Calculated properties

strontium tungsten oxide (space group C2/c, monoclinic) by DFT-PBEsol -> a-axis length 7.662 angstrom, lattice constant b 11.84 angstrom, c-axis length 5.418 angstrom
Co12Mo2TaTi (space group P-6m2, hexagonal), neutral Ti_Mo defect, 48-atom simulation cell, with respect to the elemental phases by r2SCAN+SOC (remark: doubtful: it includes the strain energy of another functional's geometry) -> defect formation enthalpy ΔHf -0.87 eV
CuHfZr2 (space group P4/mmm, tetragonal), (110) face, film 4.4 angstroms in thickness by DFT-PBEsol -> surface energy σ 1.71 J m⁻²
ordered Si1.5Ge0.5C3 (space group Cm, monoclinic) by DFT-PBEsol -> atomic volume 9.9 Å3/atom
Co2VSiGe (space group Cmcm) by hybrid DFT (HSE06) (remark: doubtful: the cells may be in different spin or electronic states, so their differences needn't come from the stated change) -> atomic volume 13.4 Å3/atom
HfSi3Ta4 (space group I4/mcm, tetragonal), (101) face, film 11.3 angstroms in thickness by hybrid DFT (HSE06) -> WF 4.09 eV
Zr2TaTe6 (space group C2/m) by rev-vdW-DF2 -> density of states within about 0.2 eV of the Fermi energy 0.485 states/eV per atom
BiGaGeTe4 (space group C2/m, monoclinic), two-dimensional crystal, 2 monolayers by DFT (LDA) -> electron affinity 4.56 eV